First-principles data

At the DFT (PBEsol) level, Mg₂Pb₃S₃Se₂ (space group R3̄m) shows a lowest zone-centre optic mode frequency (negative when imaginary) of 36.69 1/cm.
According to DFT-LDA, Ca2OTe (space group I-42d) has a V/N of 23 Å³ per atom.
At the HSE06 hybrid DFT level, HfNF (space group R3̄m) shows a calculated smallest direct gap of 3.636 eV and a hole eff. mass (directional harmonic avg.) of 1.280 m_e.
According to PET-OMat-S (machine-learned potential), the Ni-Rh-Al compound NiRh₃Al₈ (space group Pm3̄m) has a V/N of 16 Å³ per atom.
According to HSE06 hybrid DFT, PtZn3 (space group Pmm2) has an isotropic aggregate V_S of 2.146 km s⁻¹ and a Debye temperature from elastic constants of 294.0 K.
According to N12, barium strontium silver phosphide (BaSrAg₂P₂) (space group P3̄m1) has an elastic stiffness constant C33 of 76.22 GPa, an elastic stiffness constant C44 of 34.70 GPa, a Poisson's ratio ν_H in the Hill approximation of 0.236, a longitudinal wave speed c_L in a polycrystal of 4.347 km s⁻¹, an isotropic aggregate V_S of 2.557 km s⁻¹ and a Debye temperature from elastic constants of 294.3 K.
At the DFT (PBEsol) level, copper zinc lead selenide (Cu₂ZnPbSe₄) (space group I4̄) shows a formation energy per atom of -0.3 eV atom⁻¹.
According to DFT (PBEsol), CsAcSeTe (space group R3m) has a lowest zone-centre optic mode frequency (negative when imaginary) of 48.18 1/cm, a relative permittivity ε_r (electronic contribution, averaged over directions) of 5.547, a static refractive index n(0) averaged over directions of 2.355 and a birefringence (n_e − n_o) of -0.255.
According to HSE06 hybrid DFT, Li2BaTe2 (space group I4/mmm) has a V/N of 28 Å³ per atom.
According to r2SCAN meta-GGA, Ba2ZrTaO6 (space group Fm-3m) has a calculated density of 7.462 g/cc, a ⟨d_NN⟩ of 2.218 Å, a unit-cell edge length a of 8.302 Å and a mean distance between the zirconium site and the 6 closest atoms of 2.125 Å.
According to DFT (PBEsol), Ba₂OTe (space group P4/nmm) has an isotropic shear modulus μ (Hill approximation) of 16.76 GPa, a polycrystalline Young's modulus (Hill) of 44.03 GPa, an elastic stiffness constant C11 of 63.41 GPa, an elastic stiffness constant C12 of 46.96 GPa and an elastic stiffness constant C13 of 14.98 GPa.
At the LAK level, yttrium scandium indium nitride (YScIn₂N₄) (space group Pmm2) (-3% uniaxial strain along [001]) shows a calculated energy gap of 2.2 eV.